First-principles data

* HfSeS in P3m1: PBE+D3(BJ) directionally averaged hole effective mass (harmonic mean) 0.304 m0
* CdZn2S2Se in P3m1: WC directionally averaged hole effective mass (harmonic mean) 0.332 m0
* ordered PbZr0.5Ti0.5O3 in No. 107, under uniaxial strain of +1% in the [001] direction: PBE directionally averaged hole effective mass (harmonic mean) 0.556 m0, E_strain -0.048 meV atom⁻¹, longitudinal stress in uniaxial tension (+) or compression (−) 0.124 GPa
* 4H-zinc sulfide: PBEsol directionally averaged hole effective mass (harmonic mean) 0.392 m0; vs observed: ZnS (phase not stated): hole mass 0.57 m_e (average weighted mass)
* monoclinic hafnium oxide in No. 14: PBEsol (remark: doubtful) directionally averaged hole effective mass (harmonic mean) 2.616 m0
* Al4SeS3 in P-6m2: RPBE+D3 directionally averaged hole effective mass (harmonic mean) 0.652 m0, energy relative to the P3m1 ordering -0.079 meV atom⁻¹
* Ga3YN4 in No. 8: r2SCAN directionally averaged hole effective mass (harmonic mean) 1.641 m0
* PbSrSn2O6 in No. 99: PBE (remark: doubtful) directionally averaged hole effective mass (harmonic mean) 1.587 m0
* PbGeSiO6 in P2: LAK directionally averaged hole effective mass (harmonic mean) 2.942 m0
* GeSi2N4 in No. 6: AM05 directionally averaged hole effective mass (harmonic mean) 1.188 m0
* ordered Mg0.75Zn0.25S0.5Se0.5 in No. 139, under uniaxial strain of +2.25% in the [100] direction: r2SCAN directionally averaged hole effective mass (harmonic mean) 0.451 m0
* ScAlO3 in P4/mbm: r2SCAN directionally averaged hole effective mass (harmonic mean) 0.696 m0, energy relative to the R-3c phase 137.0 meV atom⁻¹